rVV10 run on C3N (Cmmm, orthorhombic), neutral carbon on the nitrogen site (C_N), 32-atom simulation cell (remark: doubtful: the moment doesn't fit the electron count, so bands are partly filled on this k-mesh) finished: net spin magnetic moment per cell = 0.527 μB, largest atomic spin magnetic moment = 0.091 μB
PBEsol+SOC run on ordered AlP0.8Sb0.2 (I-4, tetragonal), neutral aluminum on the antimony site (Al_Sb), 40-atom simulation cell finished: net spin magnetic moment per cell = 2 μB, largest atomic spin magnetic moment = 0.156 μB, maximum absolute local orbital moment = 0.001 μB
r2SCAN+rVV10 run on InAl2N2P (Cm, monoclinic), neutral missing phosphorus atom (v_P) (next to 4 Al), 36-atom simulation cell finished: net spin magnetic moment per cell = 1 μB, largest atomic spin magnetic moment = 0.103 μB
r²SCAN run on Rb2ReCl6 (Fm-3m, cubic), neutral missing rhenium atom (v_Re), 36-atom simulation cell (remark: not the ground state) finished: net spin magnetic moment per cell = 5 μB, largest atomic spin magnetic moment = 1.539 μB
WC run on CrAuSe4 (P2/m, monoclinic), molybdenum-for-chromium substitution (Mo_Cr), 1 in every 4 substituted (remark: doubtful: the moment doesn't fit the electron count, so bands are partly filled on this k-mesh) finished: net spin magnetic moment per cell = 0.561 μB, largest atomic spin magnetic moment = 3.131 μB
r²SCAN run on MgSn4ZnO6, neutral Sn vacancy (site 1 of 4) in a sheet, 36-atom cell finished: net spin magnetic moment per cell = 2 μB, largest atomic spin magnetic moment = 0.109 μB
PBEsol run on Cs2YbCl4 (I4/mmm), neutral Cs vacancy, 35-atom cell finished: net spin magnetic moment per cell = 1 μB, largest atomic spin magnetic moment = 0.203 μB
r²SCAN run on Cd4Zn4S7Te (Pm, monoclinic), neutral missing cadmium atom (v_Cd) (site 4 of 4), 32-atom simulation cell (remark: doubtful: the moment doesn't fit the electron count, so bands are partly filled on this k-mesh) finished: net spin magnetic moment per cell = 1.333 μB, largest atomic spin magnetic moment = 0.195 μB
r²SCAN run on MnWO4 (Cmcm, orthorhombic), neutral missing oxygen atom (v_O) (3-fold site), 36-atom simulation cell (remark: not the ground state) finished: net spin magnetic moment per cell = 30 μB, largest atomic spin magnetic moment = 4.330 μB
rVV10 run on TeBr4 (P-1, triclinic), neutral interstitial lithium (Li_i), 30-atom simulation cell finished: net spin magnetic moment per cell = 1 μB, largest atomic spin magnetic moment = 0.319 μB
PBEsol run on PrC3O6H3 (R3m, rhombohedral), nitrogen-for-oxygen substitution (N_O) (3-fold site), 1 in every 12 substituted finished: net spin magnetic moment per cell = 3 μB, largest atomic spin magnetic moment = 1.603 μB
r2SCAN+rVV10 run on tetragonal rutile SnO2, silver-for-tin substitution (Ag_Sn), 1 in every 8 substituted (remark: doubtful) finished: net spin magnetic moment per cell = 0.500 μB, largest atomic spin magnetic moment = 0.183 μB